HSE06 on r²SCAN geometries predicts that Si-doped GaP (F-43m, 6.25% of Ga sites substituted, 1.5×10²¹ cm⁻³) (without spin-orbit coupling, periodic arrangement of neutral dopant atoms, undoped bulk r2SCAN cell dimensions) (remark: this method missed its lab check; the sampled k-points may miss some valleys) has a Fermi level relative to the valence band maximum of 2.502 eV, an optical (conductivity) effective mass of electrons of 0.412 m₀ and a ħω_p of 2.27 eV.
r2SCAN gives InSb (F-43m) with Te on 6.25% of the Sb sites (9.0×10²⁰ cm⁻³) (periodic array of neutral dopants, at the undoped r2SCAN+rVV10 lattice, no spin-orbit coupling) (remark: the same calculation in HSE06 missed its lab check; the sampled k-points may miss some valleys) a Fermi level relative to the valence band maximum of 1.190 eV, a doping-induced increase in optical bandgap of 1.158 eV, an optical (conductivity) effective mass of electrons of 0.210 m₀ and a ħω_p of 2.43 eV.